{"compound": "Zn₃Ag₂(111)", "space_group": "C2/m, monoclinic", "method": "r2SCAN", "adsorption energy E_ads of H at the r2SCAN level [eV]": 0.076, "r²SCAN adsorption energy of CO [eV]": -0.23, "E_ads(H) − E_ads(CO) (r²SCAN) [eV]": 0.30}